DFT results

Compound  Space group  Theory  Result
Cs2TlZrOF5  I4mm, No. 107  r2SCAN shifted to the HSE06 gap with spin–orbit coupling  refractive index at long wavelengths 1.66; electronic permittivity 2.77; refractive index at 589 nm 1.69; birefringence at long wavelengths 0.105; birefringence at 589 nm 0.117; Abbe number 38
MnNi4Pt  F-43m, No. 216  r²SCAN  unscreened plasma energy of free electrons 4.79 eV; plasmonic quality −ε1/ε2 at 633 nm 0.18; sunlight absorbed by an opaque piece 35 %; daylight through a 10 nm film 21 %; mean interband ε2 from 800 to 2500 nm 42
tetragonal Zn2TiO4  -  r²SCAN  hole mass (in the ab plane) 1.5 m_e
NiVO4  Cm  HSE  calculated least direct gap 1.60 eV
ordered Ga0.75Al0.25Se  P6_3mc, No. 186  r2SCAN+rVV10  electron mass (in the ab plane) 0.43 m_e; electron mass (along c) 0.70 m_e
Rh2GeSb  P21/m  r²SCAN  interband ε2 (3 eV) 14; interband ε2 (5 eV) 13
Cs2LiGaBi2  Ibam, No. 72  r²SCAN  r2SCAN gap without the coupling 0.57 eV
Ba3Bi  P2_1/m, No. 11  r2SCAN+rVV10  net spin moment (with spin-orbit coupling) 0.88 μB per formula unit